atomic S adsorbed on TiN(111), with a full layer of NH in the places of the next N, coverage of 1.08 × 10¹⁴ cm⁻²; RPBE (remark: an idealized termination; a bond of the surface opens); shortest adsorbate–surface S–Ti distance: 2.15 Å